DFT results

Task: estimate the r²SCAN+rVV10 result for dolomite-type BaTi(BO3)2.
Answer: closest approach in energy of the next band to the lowest conduction band in the vicinity of the CBM 0.26 eV and minimum splitting between the top two valence bands near the VBM 0.28 eV